- rhombohedral LiDyS2 (R-3m), hole carriers: HSE06 hybrid DFT S at carrier concentration 1e+18 cm⁻³ and T = 900 K 708 μV K⁻¹, S at carrier concentration 1e+19 cm⁻³ and T = 900 K 510 μV K⁻¹, S at carrier concentration 1e+20 cm⁻³ and T = 900 K 315 μV K⁻¹, S at carrier concentration 1e+21 cm⁻³ and T = 900 K 150 μV K⁻¹
- orthorhombic HfAs2 (Pnma), hole carriers: r2SCAN+SOC (remark: The undoped crystal's own electrons and holes change the coefficient by 10 μV/K or more up to 10²⁰ per cm³ at 300 K, up to 10²⁰ at 600 K and up to 10²¹ at 900 K, and the second set's often at heavier doping and lower temperature too. Those values, of which some even have their sign reversed, hang on the overlap, and on giving electrons and holes the same relaxation time. r2SCAN can close a real gap) S at carrier concentration 1e+18 cm⁻³ and T = 900 K -10 μV K⁻¹, S at carrier concentration 1e+19 cm⁻³ and T = 900 K -9 μV K⁻¹, S at carrier concentration 1e+20 cm⁻³ and T = 900 K -3 μV K⁻¹, S at carrier concentration 1e+21 cm⁻³ and T = 900 K 41 μV K⁻¹
- MgZnS2 (P-4m2), holes: HSE06+SOC S at carrier concentration 1e+18 cm⁻³ and T = 900 K 785 μV K⁻¹, S at carrier concentration 1e+19 cm⁻³ and T = 900 K 587 μV K⁻¹, S at carrier concentration 1e+20 cm⁻³ and T = 900 K 390 μV K⁻¹, S at carrier concentration 1e+21 cm⁻³ and T = 900 K 201 μV K⁻¹
- orthorhombic Ag2Se, hole carriers: r2SCAN+SOC (remark: The undoped crystal's own electrons and holes change the coefficient by 10 μV/K or more up to 10²⁰ per cm³ at 300 K, up to 10²⁰ at 600 K and up to 10²¹ at 900 K, and the second set's often at heavier doping and lower temperature too. Those values, of which some even have their sign reversed, hang on the overlap, and on giving electrons and holes the same relaxation time. r2SCAN can close a real gap. HSE06 gives these bands no gap) S at carrier concentration 1e+18 cm⁻³ and T = 900 K -37 μV K⁻¹, S at carrier concentration 1e+19 cm⁻³ and T = 900 K -31 μV K⁻¹, S at carrier concentration 1e+20 cm⁻³ and T = 900 K 32 μV K⁻¹, S at carrier concentration 1e+21 cm⁻³ and T = 900 K 149 μV K⁻¹
- tetragonal Al2MoO6 (P42/mnm), conduction electrons: r2SCAN+SOC (remark: The undoped crystal's own electrons and holes change the coefficient by 10 μV/K or more up to 10¹⁸ per cm³ at 900 K, and the second set's often at heavier doping and lower temperature too. Those values hang on the gap, and on giving electrons and holes the same relaxation time. r2SCAN usually makes a gap too narrow. HSE06 gives these bands a gap of 2.21 eV) S at carrier concentration 1e+18 cm⁻³ and T = 900 K -662 μV K⁻¹, S at carrier concentration 1e+19 cm⁻³ and T = 900 K -480 μV K⁻¹, S at carrier concentration 1e+20 cm⁻³ and T = 900 K -286 μV K⁻¹, S at carrier concentration 1e+21 cm⁻³ and T = 900 K -118 μV K⁻¹
- orthorhombic ordered ZnSn0.5Si0.5N2 (Pmn21), hole carriers: HSE06+SOC S at carrier concentration 1e+18 cm⁻³ and T = 900 K 749 μV K⁻¹, S at carrier concentration 1e+19 cm⁻³ and T = 900 K 551 μV K⁻¹, S at carrier concentration 1e+20 cm⁻³ and T = 900 K 354 μV K⁻¹, S at carrier concentration 1e+21 cm⁻³ and T = 900 K 165 μV K⁻¹
- rhombohedral Rb2Sr(SeO4)2 (R-3m), conduction electrons: HSE06+SOC S at carrier concentration 1e+18 cm⁻³ and T = 900 K -545 μV K⁻¹, S at carrier concentration 1e+19 cm⁻³ and T = 900 K -348 μV K⁻¹, S at carrier concentration 1e+20 cm⁻³ and T = 900 K -164 μV K⁻¹
- 2H-WS2, hole carriers: HSE06+SOC S at carrier concentration 1e+18 cm⁻³ and T = 900 K 580 μV K⁻¹, S at carrier concentration 1e+19 cm⁻³ and T = 900 K 384 μV K⁻¹, S at carrier concentration 1e+20 cm⁻³ and T = 900 K 200 μV K⁻¹, S at carrier concentration 1e+21 cm⁻³ and T = 900 K 83 μV K⁻¹